At the HSEsol level, FeZn2(001) surface [I4_1/amd] (t_film = 16.3 Å) shows a net magnetization of 0.90 Bohr magnetons per atom. According to HSE06, RhCoRu2Ni2 [Cm] has a net magnetization of 1.07 Bohr magnetons per atom. According to v2-sregTM, ordered Fe2Se1.5S1.5 [R32] has a net magnetization of 0.17 Bohr magnetons per atom. At the PBEsol+SOC level, Ba2UMnS4O2 [I4/mmm] shows a net magnetization of 0.49 Bohr magnetons per atom.